Simulation summary

With r²SCAN + Landauer transport, we obtain for Ru at the [1-10]-tilt Σ3 (112) coherent twin boundary in body-centered cubic W (substituted for W, areal solute concentration 8.13 atoms/nm²) (remark: this method missed its lab check on pure metals' clean boundaries; the solute changed the boundary's structure; the functionals differ widely on the added resistance; may not be converged) a specific resistance added to the clean boundary's of 0.276 fΩ m², a specific resistance of 1.27 fΩ m², a mean electron reflection probability of 51.6 % and a Landauer conductance per area of 0.4060 ×10¹⁵ S/m².

Calculations on substitutional niobium on an ruthenium site in a-Ru72B28 (site-averaged) with RPBE on r²SCAN geometries (remark: not checked against measurements; a learned potential made the glass; only 2 sites gave a value; sites were chosen for an easy hop of the host's atom) yield a barrier to hop into a neighbouring Ru vacancy of 0.60 eV.

With PBEsol, we obtain for the band of the antisymmetric N-C stretch of CH3 bonded to N (the highest in wavenumber of 3 such; one mode per cell) at the reacting site after the step Ti(NMe2)4 → Ti(NMe2)3* + NMe2* on bare Ru(0001) (1.0 nm² cell) (remark: the product may have lower forms) a mean length of the stretching bonds of 1.440 Å.

With PBEsol ΔSCF on r²SCAN+rVV10 geometries, we obtain for a surface Zr atom (bonded to 6 O, and to O of the adsorbate; 1.8 Å below the adsorbate-free surface's top heavy atom) beside the adsorbed product of the step O-Zr(C5H5)(NMe2)2* + O3 → O-Zr(C5H5)(NMe2)(NMeCH2-OOOH)* (earlier: ZrCp(NMe2)3 binds at O-H and loses NMe2 as HNMe2) on hydroxylated m-ZrO2(-111) slab with 4.5 bridge-bonded OH per nm² of surface (surface coverage 0.75 nm⁻²) (remark: its lab check passed, but had no case like this; the product may have lower forms; less sure for a transition metal in a compound) a core-level Zr 3d5/2 binding-energy shift (relative to the substrate's own line) of 0.21 eV.